Computed values

With GGA-PBE, we obtain for orthorhombic TiHf2CN2 in Imm2, No. 44 a density of states N(E) averaged over approximately EF ± 0.2 eV of 0.324 states/eV per atom. With GGA-PBEsol, we obtain for the (100) surface of FeB-type TiSi in Pnma, No. 62 (6.5 Å film) (remark: doubtful) a density of states N(E) averaged over approximately EF ± 0.2 eV of 0.569 states/eV per atom. With LDA, we obtain for Ca2P in R-3m a density of states N(E) averaged over approximately EF ± 0.2 eV of 0.632 states/eV per atom and a mean magnitude of the group velocity on the Fermi surface of 2.853 10⁵ m/s. Calculations on Sn3Ge2 in P4/mbm with r²SCAN yield a density of states N(E) averaged over approximately EF ± 0.2 eV of 0.436 states/eV per atom. Calculations on the (111) surface of Pd (11.4 Å film) with rSCAN yield a density of states N(E) averaged over approximately EF ± 0.2 eV of 2.179 states/eV per atom. Calculations on the (001) surface of C49 HfGe2 (3.7 Å film) with GGA-PBE yield a density of states N(E) averaged over approximately EF ± 0.2 eV of 0.743 states/eV per atom. Calculations on the (010) surface of HfNbN2 in C2/m (7.7 Å film) with r²SCAN yield a density of states N(E) averaged over approximately EF ± 0.2 eV of 0.535 states/eV per atom. Calculations on the (001) surface of orthorhombic tantalum niobium carbide (Ta2NbC3) in Immm, No. 71 (19.0 Å film) with RPBE yield a density of states N(E) averaged over approximately EF ± 0.2 eV of 0.374 states/eV per atom.